Computed values

Compound	Symmetry	Case	Functional	Remark	Result
Ca₂PdCuAl₄ intermetallic	Amm2	-	optB86b-vdW	-	DOS near E_F (about ±0.2 eV) 0.398 states/eV per atom
Au₂HgGeTe₄	I4̄2m	-	HSE03	-	computed bandgap 0.0 eV
Ti₂MoGa intermetallic	P4/mmm	-	PBEsol	-	lowest ω_opt(Γ) (< 0 if imaginary) 166.6 cm-1; ρ_ph(300 K) in the ab plane 21.00 uOhm cm; phonon-induced electrical resistivity in the c direction at 300 K 35.84 uOhm cm; λ_ep 0.409; electron mean free path at 300 K 5.335 nm
Nb₂TiAu₂ intermetallic	I4/mmm	with the lattice vectors of Nb₂VAu₂	optB88-vdW	-	DOS near E_F (about ±0.2 eV) 0.910 states/eV per atom
In₂Ga₂NAs₃	Cm	-	PET-OMAD-S (machine-learned potential)	without LO-TO splitting	highest-frequency Γ mode without LO–TO splitting 543 cm-1
InAl₂P₂As	I4̄m2	-	PBEsol	-	lowest ω_opt(Γ) (< 0 if imaginary) 78.39 cm-1; relative permittivity ε_r (electronic contribution, averaged over directions) 9.573; average lattice thermal conductivity at 300 K 25.84 W/m·K; in-plane (⊥ c) lattice thermal conductivity at 300 K 30.23 W/m·K; isotopically pure lattice thermal conductivity κ_pure at 300 K, averaged over x, y and z 25.91 W/m·K; long-wavelength refractive index n_∞ averaged over polarisation directions 3.094
CuBrCl	P2/m	-	OFR2	-	net magnetization 0.2 μB/atom
NaMgSbO₄	I4̄	under an applied pressure of 20 GPa	r²SCAN+D3(BJ)-ATM+SOC	-	V/N 11 Å³/atom
LaNi₂Mg intermetallic	R3̄m	-	PBEsol	-	computed bandgap 0.0 eV
SrOs₂O₆ (strontium osmium oxide)	P3̄1m	-	PBEsol	-	V/N 14 Å³/atom
Ni₂Al₃ intermetallic	P6₃/mmc	-	PBEsol	-	elastic stiffness coefficient c33 161.9 GPa; elastic stiffness coefficient c44 43.89 GPa; Poisson's ratio (Hill) 0.377; aggregate compressional wave velocity V_P 6.087 km/s; S-wave velocity of the polycrystalline material 2.707 km/s; θ_D^el 373.0 K
PbLaS2F	P4/nmm	-	r2SCAN	-	V/N 24 Å³/atom